First-principles data

Calculations on the band of the symmetric Ru-C stretch of CH bonded to two C and Ru (mixed with the Ru-O stretch of OH bonded to Ru and Si; one mode per cell) at the reacting site before the step O-H* + O-Ru(C5H5)* → (O)2Ru* + CpH (earlier: RuCp2 binds at O-H and loses Cp as CpH) on amorphous SiO2 surface with 4.1 OH groups per nm² (1.5 nm² cell) with rev-vdW-DF2 (remark: one small patch, and a learned potential made the glass) yield a mean length of the bonds involved in the stretch of 2.117 Å.